First-principles data

When Zr2SbN2 (P63/mmc, no. 194) is calculated with r2SCAN, the enthalpy of formation is -1.46 eV atom⁻¹.
When ZnGaAlO4 (Cmcm, no. 63) is calculated with r2SCAN, the enthalpy of formation is -2.31 eV atom⁻¹.
We ran r²SCAN+rVV10 on Cd4SiS6 (Cc, no. 9) and found that its enthalpy of formation is -0.80 eV atom⁻¹.
We ran r2SCAN on CaNb8O14 (Pbam, no. 55) and found that its enthalpy of formation is -2.74 eV atom⁻¹.
When Ag16BeAl8B7S31F (P1, no. 1) (no spin) is calculated with B3LYP, the enthalpy of formation is -0.74 eV atom⁻¹.
When Sc2TaCo5B2 (P4/mbm, no. 127) is calculated with r2SCAN, the enthalpy of formation is -0.42 eV atom⁻¹.
We ran r2SCAN on LiTmCu4 (F-43m, no. 216) and found that its enthalpy of formation is -0.21 eV atom⁻¹.
We ran r2SCAN on GeSi2O6 (Ibam, no. 72) and found that its enthalpy of formation is -2.58 eV atom⁻¹.